Computed values

We ran r²SCAN on an In atom (bonded to 4 O and 1 H; to 4 O without the defect; 1.85 Å from the defect) at an O vacancy with one H 2.4 Å away (charge -1; as H on metal; the missing O was bonded to 2 Ga and 1 Zn; the metals nearest to the vacant site are Zn at 1.4 Å, Ga at 1.4 Å, Ga at 2.0 Å, Zn at 3.4 Å and Zn at 3.7 Å) in amorphous InGaZnO4 (cooled at 3 K/ps) (remark: such values missed their lab check, which had only other elements; a learned potential made the glass; it may ionize in a larger cell; metals trap two of the electrons, and in HSE06 such forms are almost never as stable as charge +1) and found that its quadrupole coupling C_Q of ¹¹⁵In is 303 MHz and its field-gradient asymmetry η is 0.41.
We ran r²SCAN on an O atom (bonded to 1 Ga and 2 Zn; 3.19 Å from the defect) at an O vacancy (charge 0; the missing O was bonded to 3 Ga; nearest metals Ga at 1.3 Å, Ga at 1.8 Å, Ga at 2.9 Å, Zn at 3.4 Å and Ga at 3.5 Å) in amorphous Ga-Zn oxide (Ga:Zn = 2:1) (remark: not checked against measurements; a learned potential made the glass; includes a lasting rearrangement of the glass; with the core hole its sign may differ) and found that its initial-state O 1s binding-energy shift (relative to its element's mean in the defect-free film) is -0.56 eV and its initial-state O 1s binding-energy shift (relative to the same atom without the defect) is -0.07 eV.
We ran GGA-PBEsol on wurtzite GaN with 16.7% Be and 16.7% Ti on the cation sublattice (stress-free, one quasi-random Ga32Be8Ti8N48 cell, uniform polarization reversal through the layered hexagonal structure) (remark: not checked against measurements) and found that its switching barrier is 290.8 meV per formula unit, its energy of the reversed state relative to the start, with the dopants left in place is 0.4 meV per formula unit and its spontaneous polarization (half the charge switched along c) is 133.9 μC/cm².
When an yttrium-on-tin substitution (YSn) in cassiterite (stannic oxide) (net spin 1 μB at charge 0 and 0 μB at charge -1) is calculated with DD-r2SCAN (remark: such values missed their lab check), the effective phonon energy (charge 0, along the 0/-1 configuration coordinate) is 26 meV, the relaxation energy (charge -1, from the geometry of charge 0) is 1.39 eV, the Huang Rhys factor (charge -1, from the geometry of charge 0) is 40, the effective phonon energy (charge -1, along the 0/-1 configuration coordinate) is 30 meV and the emission width at 0 K (electron capture at charge 0) is 0.54 eV.
We ran r²SCAN on C on N's site at the threading mixed (a+c) dislocation in AlN in P63mc (Burgers vector 1/3⟨11-23⟩, line along [0001], glide plane (1-100), lowest core structure found, one defect per 10.0 Å of line) (remark: not checked against measurements) and found that its transition level above the bulk valence band (+1/0, at the core) is 1.58 eV, its transition level above the bulk valence band (0/-1, at the core) is 2.07 eV, its transition level above the bulk valence band (+1/0, in the bulk) is 0.23 eV and its transition level above the bulk valence band (0/-1, in the bulk) is 1.21 eV.
When interstitial P in zinc-blende InP in F-43m (charge 0, Cs symmetry, local vibrational mode: the highest of 3 found about its light atoms, mainly a stretch of P-P) is calculated with HSE06 at r2SCAN's lattice, the harmonic wavenumber (64-site cell, one k-point) is 522 cm-1.
We ran PBEsol on r2SCAN+rVV10 geometries on an unsupported (010) nanosheet comprising 4 cationic layers of antipolar Pbca-ZrO$_2$ (indexed on a 10.1 × 5.3 × 5.1 Å cell, bare) (remark: not checked against measurements; it may have no barrier to the lower form; only metastable) and found that its surface energy (mean of both faces) is 1.54 J/m², its energy relative to the bulk monoclinic (P21/c) phase is 656.6 meV per cation and its magnitude of the difference between its faces' vacuum levels is 0.00 eV.
When an In atom (bonded to 6 O; 3.85 Å from the defect) at an O vacancy holding two H (charge 0; as two H on metals; the missing O was bonded to 1 In, 1 Ga and 1 Zn; nearest metals Ga at 1.8 Å, Zn at 1.9 Å, In at 2.2 Å, Ga at 3.2 Å and Ga at 3.5 Å) in amorphous In-Ga-Zn oxide (In:Ga:Zn = 3:2:1) is calculated with r²SCAN (remark: such values missed their lab check, which had only other elements; a learned potential made the glass), the quadrupole coupling C_Q of ¹¹⁵In is 162 MHz and the field-gradient asymmetry η is 0.64.
We ran binary-encounter-Bethe (BEB) theory on Hartree-Fock orbitals with an ωB97M-V threshold on gaseous Co(SiCl3) (name: (trichlorosilyl)cobalt) (remark: not checked against measurements) and found that its total electron-impact ionization cross section at 10 eV is 0.164 Å².
We ran r2SCAN+rVV10 on an unsupported (0001) nanosheet of 6 cation layers taken from the wurtzite polymorph of ZnO (P6_3mc) (2×2 cell, with 1 × (O²⁻ added on the positive face and O²⁻ taken off on the negative face) per 36 Å² cell) (remark: not checked against measurements) and found that its mean bond length of O bound to 3 cations (at the polarization's positive face) is 1.98 Å, its mean Bader charge of O bound to 3 cations (at the polarization's positive face) is -1.18 e, its mean bond length of O bound to 4 cations (at the polarization's positive face) is 1.99 Å and its mean Bader charge of O bound to 4 cations (at the polarization's positive face) is -1.26 e.
We ran HISS on a beryllium-on-gallium substitution (BeGa) in beta-gallia in C2/m (on the Ga site with 4 O neighbours at a mean 1.84 Å, net spin 1 μB at charge 0 and 0 μB at charge -1) (remark: this method missed its lab check) and found that its transition level above valence band (0/-1) is 1.88 eV and its transition level below conduction band (0/-1) is 3.51 eV.
When Mg diffusion along the (10$\bar{1}$1)[1$\bar{2}$10] symmetric tilt grain boundary in hcp Ru is calculated with RPBE (remark: the same calculation in r2SCAN missed its lab check), the migration barrier of the pair of substitutional Mg and a vacancy on Ru sites (along [1-210]) is 1.88 eV and the migration barrier of the pair of substitutional Mg and a vacancy on Ru sites (along [10-1-2]) is 2.52 eV.
When an O atom (bonded to 3 In and 1 Ga; 3.57 Å from the defect) at an O vacancy (charge 0; the missing O was bonded to 3 In and 1 Ga; nearest metals Ga at 1.6 Å, In at 2.1 Å, In at 2.6 Å, In at 2.6 Å and Ga at 3.6 Å) in indium gallium oxide (amorphous, 1 In per 1 Ga) is calculated with r²SCAN (remark: such values missed their lab check; a learned potential made the glass), the quadrupole coupling C_Q of ¹⁷O is -2.23 MHz and the field-gradient asymmetry η is 0.70.
We ran r2SCAN+rVV10 on the reaction Si-Si + NH3 → Si-NH2 + H-Si of one molecule with one Si-Si bond in amorphous SiOₓ with x = 1.75 (modelled as Si40O70) (at one 2.32 Å bond picked as typical, with the attacked Si bonded to 3 O and 1 Si, and the leaving Si to 2 O and 2 Si at angles of 106°, 106° and 117° to the bond) (remark: barely checked against measurements; the glass is a bond-switching model; other bonds change too; probably about 0.2 eV too low, to judge by coupled cluster on molecules; includes the molecule's move from another atom, where it may react more easily; the search may have missed a lower form) and found that its activation barrier (from the molecule's lowest state beside the bond) is 2.97 eV.
When a single Au adatom at an A step (with a square microfacet) of Os(0001) is calculated with RPBE (remark: the same calculation in r2SCAN+rVV10 missed its lab check on barriers), the hopping barrier on the upper terrace is 0.121 eV, the hopping barrier along the step's foot is 0.420 eV, the barrier for descending the step by a hop, from its upper edge is 0.045 eV and the Ehrlich-Schwoebel barrier by a hop (descent saddle less terrace saddle) is -0.303 eV.
When a short-circuited asymmetric capacitor of tetragonal PbTiO$_3$ (001) (P4mm) on SrRuO$_3$(001) with SrO termination, topped by Al(001) (17 cation planes thick, ending in TiO2, cubic perovskite SrRuO3 and fcc Al strained to fit the film, abrupt single-domain model, polarized away from the top interface) is calculated with LDA on r2SCAN+rVV10 geometries (remark: not checked against measurements; an electrode reconstructed; carriers spilled into the film in r2SCAN+rVV10, so barriers and fields reflect a pinned band edge, not the interface), the out-of-plane electric field in the film (negative if it opposes the polarization) is -0.2 MV/cm.